Simulation summary

- a regular Si-Si bond with added H near the interface of SiO2 on Si(001) (model 3), 1.6 Å into the Si from interface 1: HSE06 (remark: one site in one model; shallow levels aren't counted; the passivant doesn't stay bonded at the defect; the defect moves or rebonds away from this site) stable defect charge at E$_F$ − E$_V$ = 0, with E$_V$ that of Si 1 e, stable charge state with the Fermi level at the conduction band minimum of Si -1 e